Computed values

low-cristobalite SiO₂(101) (single-silanol coverage: 4.9 nm⁻²), band of the rock of CH3 bonded to Si (the highest in wavenumber of 3 such; 3 modes per cell) at the reacting site before the step O-SiMe3* + ZnEt2 → O-ZnEt* + SiMe3Et (earlier: SiMe3(NMe2) binds at O-H and loses NMe2 as HNMe2), 1.6 nm² surface cell by r2SCAN+rVV10 -> relative weight of the specified vibration in the band 69 %